Simulation summary

- 4H-SiC, Mn substituting for Si, most stable geometry for each charge state: DD-r²SCAN (remark: not checked against measurements) transition level above valence band (+1/0) 1.20 eV, pressure coefficient of the transition level's height above the valence band (+1/0) 12 meV/GPa, pressure coefficient of the transition level's depth below the conduction band (+1/0) -9 meV/GPa
- β-Si₃N₄ [P6₃/m, no. 176], O–H defect pair (Oᵢ–Hᵢ), spin magnetic moments of 1 and 0 μB in charge states -2 and -3, respectively, metastable in charge state -3: DFT-HSE06 (remark: one charge is never the lowest (negative U); the pair isn't bound at some charges) transition level above valence band (-2/-3) 5.64 eV, transition level below conduction band (-2/-3) 0.12 eV
- interstitial Al solute atom in organically modified silicate glass (SiCOH) with two methyl groups to every three Si, most stable site in each amorphous cell, cell-averaged: DFT-r2SCAN (remark: not checked against measurements; the glass is a bond-switching model) transition level above valence band (+2/+1) 0.36 eV, transition level above valence band (+1/0) 4.49 eV
- Sb adatom on free-standing phosphorene: r²SCAN+rVV10 (remark: such values missed their lab check) transition level above valence band (+1/0) 0.36 eV, transition level below conduction band (+1/0) 0.67 eV, transition level relative to the vacuum level (+1/0) -4.83 eV, transition level above valence band (0/-1) 1.14 eV, transition level below conduction band (0/-1) -0.11 eV, transition level relative to the vacuum level (0/-1) -4.06 eV